DFT results

amorphous HfO₁.₁₉₅N₀.₅₃₇
functional: r²SCAN+rVV10
remark: a learned potential made the glass; this method failed its lab check; its conductivities tend to be low
Allen-Feldman thermal conductivity (600 K): 0.981 W/(m K)

amorphous Ge₃₉As₂₉Te₃₂
functional: r²SCAN+rVV10
remark: a learned potential made the glass; this method failed its lab check; its conductivities tend to be low
Allen-Feldman thermal conductivity (100 K): 0.157 W/(m K)
Allen-Feldman thermal conductivity (150 K): 0.166 W/(m K)
Allen-Feldman thermal conductivity (200 K): 0.170 W/(m K)
Allen-Feldman thermal conductivity (250 K): 0.172 W/(m K)
Allen-Feldman thermal conductivity (400 K): 0.174 W/(m K)
Allen-Feldman thermal conductivity (500 K): 0.174 W/(m K)

amorphous As₇S₇₃Te₂₀
functional: r²SCAN+rVV10
remark: a learned potential made the glass; this method failed its lab check; its conductivities tend to be low
Allen-Feldman thermal conductivity (100 K): 0.135 W/(m K)
Allen-Feldman thermal conductivity (150 K): 0.143 W/(m K)
Allen-Feldman thermal conductivity (200 K): 0.147 W/(m K)
Allen-Feldman thermal conductivity (250 K): 0.148 W/(m K)
Allen-Feldman thermal conductivity (400 K): 0.150 W/(m K)
Allen-Feldman thermal conductivity (500 K): 0.151 W/(m K)

amorphous 8.9Ta₂O₅–16.8ZrO₂–2.8La₂O₃–71.5TeO₂ (mol%)
functional: r²SCAN+rVV10
remark: a learned potential made the glass; this method failed its lab check; its conductivities tend to be low
Allen-Feldman thermal conductivity (600 K): 0.633 W/(m K)

amorphous Hf₀.₅₈Al₀.₄₂O₀.₉₉N₀.₅₃₃
functional: r²SCAN+rVV10
remark: a learned potential made the glass; this method failed its lab check; its conductivities tend to be low
Allen-Feldman thermal conductivity (100 K): 0.355 W/(m K)
Allen-Feldman thermal conductivity (150 K): 0.510 W/(m K)
Allen-Feldman thermal conductivity (200 K): 0.637 W/(m K)
Allen-Feldman thermal conductivity (250 K): 0.734 W/(m K)
Allen-Feldman thermal conductivity (400 K): 0.902 W/(m K)
Allen-Feldman thermal conductivity (500 K): 0.957 W/(m K)

amorphous 55.7Ta₂O₅–33Y₂O₃–11.3TiO₂ (mol%)
functional: r²SCAN+rVV10
remark: a learned potential made the glass; this method failed its lab check; its conductivities tend to be low
Allen-Feldman thermal conductivity (600 K): 0.905 W/(m K)

amorphous 51ZrO₂–28BaO–21TiO₂ (mol%)
functional: r²SCAN+rVV10
remark: a learned potential made the glass; this method failed its lab check; its conductivities tend to be low
Allen-Feldman thermal conductivity (600 K): 0.852 W/(m K)

amorphous Sb24Ge23In15Te38
functional: r²SCAN+rVV10
remark: a learned potential made the glass; this method failed its lab check; its conductivities tend to be low
Allen-Feldman thermal conductivity (100 K): 0.153 W/(m K)
Allen-Feldman thermal conductivity (150 K): 0.159 W/(m K)
Allen-Feldman thermal conductivity (200 K): 0.161 W/(m K)
Allen-Feldman thermal conductivity (250 K): 0.162 W/(m K)
Allen-Feldman thermal conductivity (400 K): 0.164 W/(m K)
Allen-Feldman thermal conductivity (500 K): 0.164 W/(m K)

amorphous Hf53Al39Ti8 oxide
functional: r²SCAN+rVV10
remark: a learned potential made the glass; this method failed its lab check; its conductivities tend to be low
Allen-Feldman thermal conductivity (100 K): 0.375 W/(m K)
Allen-Feldman thermal conductivity (150 K): 0.557 W/(m K)
Allen-Feldman thermal conductivity (200 K): 0.704 W/(m K)
Allen-Feldman thermal conductivity (250 K): 0.817 W/(m K)
Allen-Feldman thermal conductivity (400 K): 1.01 W/(m K)
Allen-Feldman thermal conductivity (500 K): 1.07 W/(m K)

amorphous Ta31Te69 oxide
functional: r²SCAN+rVV10
remark: a learned potential made the glass; this method failed its lab check; its conductivities tend to be low
Allen-Feldman thermal conductivity (600 K): 0.647 W/(m K)

amorphous Si70La25Zr5 oxide
functional: r²SCAN+rVV10
remark: a learned potential made the glass; this method failed its lab check; its conductivities tend to be low
Allen-Feldman thermal conductivity (100 K): 0.369 W/(m K)
Allen-Feldman thermal conductivity (150 K): 0.490 W/(m K)
Allen-Feldman thermal conductivity (200 K): 0.574 W/(m K)
Allen-Feldman thermal conductivity (250 K): 0.635 W/(m K)
Allen-Feldman thermal conductivity (400 K): 0.744 W/(m K)
Allen-Feldman thermal conductivity (500 K): 0.784 W/(m K)

amorphous 82.4SiO₂–17.6Y₂O₃ (mol%)
functional: r²SCAN+rVV10
remark: a learned potential made the glass; this method failed its lab check; its conductivities tend to be low
Allen-Feldman thermal conductivity (100 K): 0.408 W/(m K)
Allen-Feldman thermal conductivity (150 K): 0.548 W/(m K)
Allen-Feldman thermal conductivity (200 K): 0.644 W/(m K)
Allen-Feldman thermal conductivity (250 K): 0.712 W/(m K)
Allen-Feldman thermal conductivity (400 K): 0.835 W/(m K)
Allen-Feldman thermal conductivity (500 K): 0.880 W/(m K)

amorphous 59SiO₂–20.5Al₂O₃–20.5CaO (mol%)
functional: r²SCAN+rVV10
remark: a learned potential made the glass; this method failed its lab check; its conductivities tend to be low
Allen-Feldman thermal conductivity (600 K): 1.13 W/(m K)

amorphous 43.9Nb₂O₅–56.1SiO₂ (mol%)
functional: r²SCAN+rVV10
remark: a learned potential made the glass; the cells have voids; this method failed its lab check; its conductivities tend to be low
Allen-Feldman thermal conductivity (600 K): 0.782 W/(m K)

amorphous 50.4Al₂O₃–24.1SiO₂–18BaO–7.5SrO (mol%)
functional: r²SCAN+rVV10
remark: a learned potential made the glass; this method failed its lab check; its conductivities tend to be low
Allen-Feldman thermal conductivity (100 K): 0.423 W/(m K)
Allen-Feldman thermal conductivity (150 K): 0.623 W/(m K)
Allen-Feldman thermal conductivity (200 K): 0.768 W/(m K)
Allen-Feldman thermal conductivity (250 K): 0.872 W/(m K)
Allen-Feldman thermal conductivity (400 K): 1.05 W/(m K)
Allen-Feldman thermal conductivity (500 K): 1.10 W/(m K)

amorphous 56.5BaO–30.5HfO₂–13Ta₂O₅ (mol%)
functional: r²SCAN+rVV10
remark: a learned potential made the glass; this method failed its lab check; its conductivities tend to be low
Allen-Feldman thermal conductivity (600 K): 0.551 W/(m K)

amorphous 92SiO₂–8TiO₂ (mol%)
functional: r²SCAN+rVV10
remark: a learned potential made the glass; this method failed its lab check; its conductivities tend to be low
Allen-Feldman thermal conductivity (100 K): 0.463 W/(m K)
Allen-Feldman thermal conductivity (150 K): 0.641 W/(m K)
Allen-Feldman thermal conductivity (200 K): 0.763 W/(m K)
Allen-Feldman thermal conductivity (250 K): 0.851 W/(m K)
Allen-Feldman thermal conductivity (400 K): 1.01 W/(m K)
Allen-Feldman thermal conductivity (500 K): 1.06 W/(m K)

amorphous 78.7In₂O₃–14.8SnO₂–6.5Al₂O₃ (mol%)
functional: r²SCAN+rVV10
remark: a learned potential made the glass; this method failed its lab check; its conductivities tend to be low
Allen-Feldman thermal conductivity (600 K): 0.901 W/(m K)

amorphous 40.6B₂O₃–55.1CaO–4.3Al₂O₃ (mol%)
functional: r²SCAN+rVV10
remark: a learned potential made the glass; this method failed its lab check; its conductivities tend to be low
Allen-Feldman thermal conductivity (100 K): 0.441 W/(m K)
Allen-Feldman thermal conductivity (150 K): 0.579 W/(m K)
Allen-Feldman thermal conductivity (200 K): 0.660 W/(m K)
Allen-Feldman thermal conductivity (250 K): 0.713 W/(m K)
Allen-Feldman thermal conductivity (400 K): 0.802 W/(m K)
Allen-Feldman thermal conductivity (500 K): 0.837 W/(m K)

amorphous Hf59Nb29Y12 oxide
functional: r²SCAN+rVV10
remark: a learned potential made the glass; this method failed its lab check; its conductivities tend to be low
Allen-Feldman thermal conductivity (600 K): 0.972 W/(m K)

amorphous 66.7TiO₂–18.9Ta₂O₅–6.9Nb₂O₅–7.5SiO₂ (mol%)
functional: r²SCAN+rVV10
remark: a learned potential made the glass; this method failed its lab check; its conductivities tend to be low
Allen-Feldman thermal conductivity (600 K): 1.05 W/(m K)

amorphous Si92Ca8 oxynitride with 28% N
functional: r²SCAN+rVV10
remark: a learned potential made the glass; this method failed its lab check; its conductivities tend to be low
Allen-Feldman thermal conductivity (100 K): 0.432 W/(m K)
Allen-Feldman thermal conductivity (150 K): 0.629 W/(m K)
Allen-Feldman thermal conductivity (200 K): 0.772 W/(m K)
Allen-Feldman thermal conductivity (250 K): 0.876 W/(m K)
Allen-Feldman thermal conductivity (400 K): 1.06 W/(m K)
Allen-Feldman thermal conductivity (500 K): 1.13 W/(m K)

amorphous Ge₄₆As₁₇Te₂₄Se₁₃
functional: r²SCAN+rVV10
remark: a learned potential made the glass; this method failed its lab check; its conductivities tend to be low
Allen-Feldman thermal conductivity (600 K): 0.182 W/(m K)

amorphous B45N40H15 at 2.411 g/cm³
functional: r²SCAN+rVV10
remark: a learned potential made the glass; this method failed its lab check; its conductivities tend to be low
Allen-Feldman thermal conductivity (600 K): 2.24 W/(m K)

amorphous Ti50Nb32La18 oxide
functional: r²SCAN+rVV10
remark: a learned potential made the glass; this method failed its lab check; its conductivities tend to be low
Allen-Feldman thermal conductivity (600 K): 1.05 W/(m K)

amorphous Sb₃₈As₂₂Te₄₀
functional: r²SCAN+rVV10
remark: a learned potential made the glass; this method failed its lab check; its conductivities tend to be low
Allen-Feldman thermal conductivity (600 K): 0.160 W/(m K)

amorphous H₃₀B₂₉N₂₁Si₂₀ (1.978 g/cm3)
functional: r²SCAN+rVV10
remark: a learned potential made the glass; this method failed its lab check; its conductivities tend to be low
Allen-Feldman thermal conductivity (100 K): 0.335 W/(m K)
Allen-Feldman thermal conductivity (150 K): 0.478 W/(m K)
Allen-Feldman thermal conductivity (200 K): 0.579 W/(m K)
Allen-Feldman thermal conductivity (250 K): 0.653 W/(m K)
Allen-Feldman thermal conductivity (400 K): 0.784 W/(m K)
Allen-Feldman thermal conductivity (500 K): 0.830 W/(m K)

amorphous 69.8ZrO₂–26TiO₂–4.2Ta₂O₅ (mol%)
functional: r²SCAN+rVV10
remark: a learned potential made the glass; this method failed its lab check; its conductivities tend to be low
Allen-Feldman thermal conductivity (600 K): 1.23 W/(m K)

amorphous Sb₃₆Ge₈Te₅₆
functional: r²SCAN+rVV10
remark: a learned potential made the glass; this method failed its lab check; its conductivities tend to be low
Allen-Feldman thermal conductivity (600 K): 0.155 W/(m K)

amorphous 58.8SiO₂–17.6K₂O–23.5GeO₂ (mol%)
functional: r²SCAN+rVV10
remark: a learned potential made the glass; the cells have voids; this method failed its lab check; its conductivities tend to be low
Allen-Feldman thermal conductivity (600 K): 0.641 W/(m K)

amorphous 67.1SiO₂–22B₂O₃–11ZrO₂ (mol%)
functional: r²SCAN+rVV10
remark: a learned potential made the glass; this method failed its lab check; its conductivities tend to be low
Allen-Feldman thermal conductivity (100 K): 0.354 W/(m K)
Allen-Feldman thermal conductivity (150 K): 0.472 W/(m K)
Allen-Feldman thermal conductivity (200 K): 0.557 W/(m K)
Allen-Feldman thermal conductivity (250 K): 0.620 W/(m K)
Allen-Feldman thermal conductivity (400 K): 0.739 W/(m K)
Allen-Feldman thermal conductivity (500 K): 0.786 W/(m K)

amorphous 77SiO₂–14SrO–9MgO (mol%)
functional: r²SCAN+rVV10
remark: a learned potential made the glass; this method failed its lab check; its conductivities tend to be low
Allen-Feldman thermal conductivity (100 K): 0.415 W/(m K)
Allen-Feldman thermal conductivity (150 K): 0.570 W/(m K)
Allen-Feldman thermal conductivity (200 K): 0.679 W/(m K)
Allen-Feldman thermal conductivity (250 K): 0.758 W/(m K)
Allen-Feldman thermal conductivity (400 K): 0.899 W/(m K)
Allen-Feldman thermal conductivity (500 K): 0.951 W/(m K)